First-principles data

Crystal & Symmetry & Theory & Formation energy [eV atom⁻¹] \\
\hline
Ca6GeO8 & Fm-3m & DFT (r2SCAN) & -2.95 \\
Sc₈PtIn₂₃ & P4/mmm & DFT (r2SCAN) & -0.43 \\